DFT results

At the MACE-MPA-0 (machine-learned potential) level, CsAuICl2 [Fmmm] (remark: doubtful: the cell and its end members may not have kept one structure) shows a formation energy referenced to the I4/mmm phases of CsAuCl₃ and CsAuI₃ of 7.457 meV per atom.